Calculated properties

We ran DFT (PBE) on a (001) thin film of TaSi₂ (thickness of about 9 Å, with substitution of the outermost Ta by Nb) and found that its WF is 4.1 eV.
When TaNb₃(110) in Fm3̄m (film thickness 6.9 Å) is calculated with DFT (LDA), the WF is 5.2 eV.
When Ta₆Mo(001) in C2/m (film thickness 21.7 Å) is calculated with DFT (PBEsol), the WF is 3.9 eV.
We ran DFT (PBE) on PtGe₂(100) in Pnnm (film thickness 14.4 Å) and found that its WF is 4.8 eV.
When the (100) surface of LaIrSi3 in I4mm (4.3 Å film) is calculated with DFT (r2SCAN), the WF is 4.2 eV.
We ran RPBE+D3 on Al₃Ag(111) in Pm3̄m (film thickness 18.8 Å) and found that its WF is 4.0 eV.
We ran DFT (LDA) on the (010) surface of FeB4 in Pnnm (10.5 Å film) (remark: doubtful) and found that its WF is 6.1 eV.
We ran DFT (PBEsol) on CaBi₂(001) in Cmcm (film thickness 11.3 Å) and found that its WF is 3.8 eV.
We ran DFT (LDA) on an isolated sheet of HfTe₂ and found that its WF is 5.0 eV.
When an isolated sheet of ZrBr in R3̄m (2-layer slab) is calculated with DFT (r2SCAN) (remark: doubtful), the WF is 3.4 eV.
When a Si substitutional on Bi (Si_Bi) (site 2 of 3) in a sheet of In₂SbBi (1 out of 6) is calculated with DFT (PBEsol) (remark: doubtful), the WF is 4.7 eV.
When PtNiGeSi(100) in Pmn2₁ (film thickness 7.0 Å) is calculated with DFT (PBE), the WF is 4.6 eV.